First-principles data

At the RPBE on rescaled rev-vdW-DF2 geometries level, subsurface B interstitial in Al(111) (B areal density 2.0 nm⁻², energetically preferred site between 2.15 and 4.3 Å deep) (remark: the same calculation in rev-vdW-DF2 missed its lab check on pure metals; reference state: a whole plane shifted sideways, so it may depend on the slab's size) shows an energy relative to adsorbed B of -0.16 eV.